1. V2Gd3B10 in P6/mmm: DFT (PBE) volumetric mass density 7.34 g cm⁻³, atomization energy per atom 6.22 eV atom⁻¹, Fermi-level density of states 0.22 per eV per atom
2. lutetium oxychloride in R-3m: DFT (PBE) volumetric mass density 6.08 g cm⁻³, formation energy with respect to competing phases -78 meV/atom, atomization energy per atom 5.96 eV atom⁻¹
3. cadmium metaphosphate in I-42m: DFT (PBE) volumetric mass density 2.26 g cm⁻³, formation energy with respect to competing phases 22 meV/atom, atomization energy per atom 4.88 eV atom⁻¹ [lab value: CdP2O6 (orthorhombic, P212121): density = 3.88 g/cm³ (X-ray diffraction)]
4. ZnCP2 in I-42d: r2SCAN+rVV10 volumetric mass density 4.13 g cm⁻³, formation energy with respect to competing phases 431 meV/atom, atomization energy per atom 3.92 eV atom⁻¹
5. AlAuNb in P4122: DFT (r2SCAN) theoretical electronic band gap 0.00 eV
6. PuNpO4 in P4/mmm: DFT (r2SCAN) average voltage vs. Li down to 0.05 V 0.25 V, lithium storage capacity with a lower cutoff voltage of 0.05 V 393 mAh/g, volume change on Li uptake down to 0.05 V 75 %
7. Fe2VAl in Fm-3m: DFT (r2SCAN) shear modulus G 164 GPa, Young's modulus of elasticity 400 GPa
8. hexagonal potassium fluorosilicate in P63mc: DFT (r2SCAN) volumetric mass density 2.95 g cm⁻³, formation energy with respect to competing phases -73 meV/atom, atomization energy per atom 4.71 eV atom⁻¹ [lab value: K2SiF6 (hieratite, Fm-3m): density = 2.719 g/cm³ (from unit cell, X-ray)]